crystal & space group & theory & density of states N(E) averaged over approximately E$_F$ ± 0.2 eV [states/eV per atom] \\
\hline
CaCu5-type LaCu$_5$ & P6/mmm & AM05 & 0.662 \\